{"compound": "NiMoTiHf", "space_group": "P4mm, #99", "system": "(110) surface, 9.0 Å thick", "method": "optPBE-vdW", "calculated energy gap [eV]": 0.0}